In3AlGa2P5As (No. 1) by WC (remark: doubtful: it includes the strain energy of another functional's geometry) => energy of mixing ΔE_mix (reference states: In3Ga3P5As and In3Al3P5As, both in space group Cm) 0.740 meV atom⁻¹